Simulation summary

DFT (r2SCAN) gives LiFeNi2Sb2 (I-42d) a formation energy of -0.28 eV per atom.